Simulation summary

* SrS2O6 (space group R3): PBEsol+D3(BJ) calculated band gap 5.6 eV